Calculated properties

Formula & Case & Functional & Remark & Result \\
\hline
polar orthorhombic (Pca21) HfO2 with Lu on 6.25% of the cation sites and compensating vacancies on 1.56% of the O sites & (001) film at -2% biaxial strain, one quasi-random Hf30Lu2O63 cell, single domain, axis 1 the long one and 3 along the polarization as counted from fluorite & LDA & not checked against measurements & piezoelectric charge constant d$_{33}$,f of a clamped film, perpendicular to the film plane -1.97 pm/V \\
polar orthorhombic (Pca21) ZrO$_{2}$ with Gd on 12.5% of the cation sites and compensating vacancies on 3.12% of the O sites & ε$_{biax}$ = +2%, (001) film, one Zr$_{28}$Gd$_{4}$O$_{62}$ SQS, monodomain, axes: 1 long, 3 along P (P = 0 in fluorite) & r2SCAN & not checked against measurements; a more distorted form of the stress-free polar phase is lower & piezoelectric charge constant d$_{33}$,f of a clamped film, perpendicular to the film plane -5.45 pm/V \\
polar orthorhombic (Pca21) HfO2 with Ce on 12.5% of the cation sites & (001) film at -2% biaxial strain, one quasi-random Hf28Ce4O64 cell, single domain, axis 1 the long one and 3 along the polarization as counted from fluorite & r2SCAN & not checked against measurements & piezoelectric charge constant d$_{33}$,f of a clamped film, perpendicular to the film plane -1.75 pm/V \\
polar orthorhombic (Pca21) ZrO2 with Al on 6.25% of the cation sites and Cl on 3.12% of the anion sites & stress-free, one quasi-random Zr30Al2O62Cl2 cell, single domain, axis 1 the long one and 3 along the polarization as counted from fluorite & PBEsol & not checked against measurements & film piezoelectric modulus d33,f under substrate clamping, along c -5.62 pm/V \\
wurtzite ZnO with Cd on 8.33% of the cation sites & (0001) film at -2% biaxial strain, one quasi-random Zn44Cd4O48 cell, single domain & PBEsol & the same calculation in r2SCAN+rVV10 missed its lab check; the gap is narrow, which makes responses unsure & piezoelectric charge constant d$_{33}$,f of a clamped film, perpendicular to the film plane 4.33 pm/V \\
polar orthorhombic (Pca21) HfO$_{2}$ with La on 6.25% of the cation sites and compensating vacancies on 1.56% of the O sites & ε$_{biax}$ = +3%, (111) film, one Hf$_{30}$La$_{2}$O$_{63}$ SQS, monodomain, axes: 1 long, 3 along P (P = 0 in fluorite) & LDA & not checked against measurements & piezoelectric charge constant d$_{33}$,f of a clamped film, perpendicular to the film plane 0.48 pm/V \\
polar orthorhombic ZrO$_{2}$ (space group Pca2_1) with 6.25% of the cations replaced by Ge and 6.25% by Ti & zero stress, single Zr$_{28}$Ge$_{2}$Ti$_{2}$O$_{64}$ SQS, single domain, axis 1 ∥ long axis, axis 3 ∥ P (fluorite reference) & PBEsol & not checked against measurements & film piezoelectric modulus d33,f under substrate clamping, along c -8.26 pm/V \\
polar orthorhombic (Pca21) Hf0.5Zr0.5O2 with Y on 9.38% of the cation sites and V on 9.38% of the cation sites & stress-free, one quasi-random Hf13Zr13Y3V3O64 cell, single domain, axis 1 the long one and 3 along the polarization as counted from fluorite & r2SCAN+rVV10 & not checked against measurements; the polar phase is strongly distorted; functionals disagree widely & film piezoelectric modulus d33,f under substrate clamping, along c -20.70 pm/V \\
polar orthorhombic (Pca21) Hf0.5Zr0.5O2 with Sr on 6.25% of the cation sites and compensating vacancies on 3.12% of the O sites & (001) film at +2% biaxial strain, one quasi-random Hf15Zr15Sr2O62 cell, single domain, axis 1 the long one and 3 along the polarization as counted from fluorite & r2SCAN+rVV10 & not checked against measurements & piezoelectric charge constant d$_{33}$,f of a clamped film, perpendicular to the film plane -6.26 pm/V \\